GePt2Sn (No. 59), (100) surface, 6.0 Å film; MS-B86bl (remark: doubtful: it includes the strain energy of another functional's geometry); γ_surf: 1.07 J/m2
Rb3AuI2 (I4/mmm); DFT-r2SCAN; lattice parameter a: 5.153 Å; c lattice constant: 21.78 Å
PtSeSn, (100) slab, about 9 Å thick, with Ge for the outermost Sn; DFT-HSE06; IP: 4.98 eV
CaPtCuGa2 (I-4m2), neutral Cu-on-Ga antisite, 25-atom cell; r²SCAN+D3(BJ)+SOC; average DOS within approximately ±0.4 eV of the Fermi level: 0.453 states/eV per atom
K2MgGeS4 (C2), (100) surface, 3.5 Å film; WC; IP: 5.27 eV
As4CdIn4Se (No. 160); PET-OMAD-S (machine-learned potential); heat of formation: -0.26 eV/atom
YLu3Cu4C4 (I-42m); r²SCAN+SOC; V/N: 15.0 Å³/atom
CrCo4 (I4/m), (110) surface, 7.7 Å film; DFT-PBEsol (remark: doubtful); calculated band-gap energy: 0.00 eV
CuCNSe (R3m); DFT-r2SCAN; average electron effective mass: 0.54 mₑ
Ba2YbReO6 (Fm-3m), neutral Yb vacancy, 40-atom cell, from the pure elements; SevenNet-0 (machine-learned potential); defect formation energy: 4.65 eV
Pb5S7Sn2 (No. 2), (001) surface, 9.2 Å film; DFT-PBEsol; IP: 4.65 eV
CsFS2Th (No. 11), (100) surface, 7.9 Å film; SOGGA; IP: 5.13 eV
BiIn (No. 64), neutral Bi-on-In antisite defect (BiIn), 32-atom cell; DFT-HSE06; average DOS within approximately ±0.4 eV of the Fermi level: 0.488 states/eV per atom
Au4Ba3Cu2 (No. 12), (110) surface, 8.5 Å film; DFT-PBEsol; electron work function: 2.89 eV
C4SiTa2Ti (No. 156), (11-20) surface, 6.5 Å film; DFT-PBEsol; γ_surf: 2.15 J/m2
Ir6RhTi (No. 225), Au-for-Rh substitution (AuRh), 1 in 4; r²SCAN+rVV10; average DOS within approximately ±0.4 eV of the Fermi level: 0.814 states/eV per atom
AuSb (No. 166); SevenNet-0 (machine-learned potential); heat of formation: -0.10 eV/atom
CuAl2-type Ta2Ni (I4/mcm), Pt substituting for Ni, 1 in 8; DFT-r2SCAN; average DOS within approximately ±0.4 eV of the Fermi level: 0.827 states/eV per atom
MnPt2Se6, neutral Pt vacancy (VPt) in a sheet, 27-atom cell; DFT-PBEsol (remark: doubtful); IP: 5.13 eV
N3YZr2 (No. 139), (001) surface, 20.9 Å film; DFT-HSE06 (remark: doubtful: it includes the strain energy of another functional's geometry); γ_surf: 1.73 J/m2
SiTi8 (No. 139); DFT-r2SCAN; V/N: 16.5 Å³/atom
BaAg2SiSe2Te2 (C2); SCAN+rVV10; calculated widest DOS gap near the Fermi level E_F: 0.586 eV; calculated energy separation between the highest filled and lowest empty states: 0.586 eV
Zr7TiN8 (P4/mmm), neutral Zr vacancy (site 2 of 3), 32-atom cell, from the pure elements; DFT-r2SCAN (remark: doubtful); defect formation energy: 3.14 eV
Cd3HgSeTe4Zn (No. 6); DFT-PBEsol; mean interatomic distance between mercury and its 4 nearest neighbouring atoms: 2.811 Å; mean interatomic distance between zinc and its 4 nearest neighbouring atoms: 2.650 Å